First-principles data

crystal & system & functional & remark & mean electronic polarisability at zero frequency [Å3] \\
\hline
gaseous MgFCl & name: chlorofluoromagnesium & ωB97M-V without VV10//ωB97X-D3(BJ) & not checked against measurements & 4.98 \\
gaseous GeF4(PH3) & name: tetrafluoro(phosphine)germanium & ωB97M-V without VV10//ωB97X-D3(BJ) & not checked against measurements & 8.53 \\
gaseous ZnH(tBu) & name: (tert-butyl)hydridozinc & ωB97M-V without VV10//ωB97X-D3(BJ) & not checked against measurements & 11.8 \\
gaseous AsH2(OH) & name: hydroxyarsine & ωB97M-V without VV10//ωB97X-D3(BJ) & not checked against measurements & 5.65 \\
gaseous POBr3 & name: tribromooxophosphorus & ωB97M-V without VV10//ωB97X-D3(BJ) & not checked against measurements & 13.5 \\
gaseous ZrMe2 & name: dimethylzirconium & ωB97M-V without VV10//ωB97X-D3(BJ) & not checked against measurements; a ground state's spin is unsure & 16.7 \\
gaseous TaH2Cl & name: chlorodihydridotantalum & ωB97M-V without VV10//ωB97X-D3(BJ) & not checked against measurements & 9.52 \\
gaseous TeMe(CF3) & name: methyl(trifluoromethyl)tellurium & ωB97M-V without VV10//ωB97X-D3(BJ) & not checked against measurements & 10.3 \\
gaseous CHBrI & name: bromoiodomethyl radical & ωB97M-V without VV10//ωB97X-D3(BJ) & not checked against measurements & 10.4 \\
gaseous Rh(C5Me5) & name: (pentamethylcyclopentadienyl)rhodium & ωB97M-V without VV10//ωB97X-D3(BJ) & not checked against measurements & 22.2 \\
gaseous InF2Cl & name: chlorodifluoroindium & ωB97M-V without VV10//ωB97X-D3(BJ) & not checked against measurements & 6.71 \\
gaseous ZrCl(NMe2) & name: chloro(dimethylamido)zirconium & ωB97M-V without VV10//ωB97X-D3(BJ) & not checked against measurements; a ground state's spin is unsure & 18.5 \\
gaseous W(NtBu)2 & name: bis(tert-butylimido)tungsten & ωB97M-V without VV10//ωB97X-D3(BJ) & not checked against measurements; spin-contaminated & 26.8 \\
gaseous HfBr(NMe2)3 & name: bromotris(dimethylamido)hafnium & ωB97M-V without VV10//ωB97X-D3(BJ) & not checked against measurements & 25.1 \\
gaseous CF2ClI & name: chlorodifluoroiodomethane & ωB97M-V without VV10//ωB97X-D3(BJ) & not checked against measurements & 9.52 \\
gaseous SeBr & name: selenium monobromide & ωB97M-V without VV10//ωB97X-D3(BJ) & not checked against measurements & 7.44 \\
gaseous Zr(NH2)3 & name: triamidozirconium & ωB97M-V without VV10//ωB97X-D3(BJ) & not checked against measurements & 12.7 \\
gaseous SeH(vinyl) & name: hydrido(vinyl)selenium & ωB97M-V without VV10//ωB97X-D3(BJ) & not checked against measurements & 8.28 \\
gaseous Ru(cod)(CO)2 & name: dicarbonyl(1,5-cyclooctadiene)ruthenium & ωB97M-V without VV10//ωB97X-D3(BJ) & not checked against measurements & 23.7 \\
gaseous CaBr2 & name: calcium dibromide & ωB97M-V without VV10//ωB97X-D3(BJ) & not checked against measurements & 11.1 \\
gaseous ReO2Cl & name: chlorodioxorhenium & ωB97M-V without VV10//ωB97X-D3(BJ) & not checked against measurements & 8.47 \\
gaseous AsEt2 & name: diethylarsenic & ωB97M-V without VV10//ωB97X-D3(BJ) & not checked against measurements & 12.8 \\
gaseous WOF & name: fluorooxotungsten & ωB97M-V without VV10//ωB97X-D3(BJ) & not checked against measurements & 6.78 \\
gaseous AlH(SMe) & name: hydrido(methanethiolato)aluminium & ωB97M-V without VV10//ωB97X-D3(BJ) & not checked against measurements & 11.2 \\
gaseous Hf(OMe)4(CO) & name: carbonyltetramethoxohafnium & ωB97M-V without VV10//ωB97X-D3(BJ) & not checked against measurements & 18.6 \\
gaseous SeF4 & name: selenium tetrafluoride & ωB97M-V without VV10//ωB97X-D3(BJ) & not checked against measurements & 4.92 \\
gaseous ZnMe(OH) & name: hydroxo(methyl)zinc & ωB97M-V without VV10//ωB97X-D3(BJ) & not checked against measurements & 6.30 \\
gaseous Hf(CH2SiMe3)Cl3 & name: trichloro(trimethylsilylmethyl)hafnium & ωB97M-V without VV10//ωB97X-D3(BJ) & not checked against measurements & 23.0 \\
gaseous CaBr & name: calcium monobromide & ωB97M-V without VV10//ωB97X-D3(BJ) & not checked against measurements & 19.8 \\
gaseous TaH2 & name: tantalum dihydride & ωB97M-V without VV10//ωB97X-D3(BJ) & not checked against measurements; a ground state's spin is unsure & 9.47 \\
gaseous Ti(NH2)(NMe2)2 & name: amidobis(dimethylamido)titanium & ωB97M-V without VV10//ωB97X-D3(BJ) & not checked against measurements & 18.3 \\
gaseous SnCl3(dmae) & name: trichloro(2-dimethylaminoethoxo)tin & ωB97M-V without VV10//ωB97X-D3(BJ) & not checked against measurements & 20.4 \\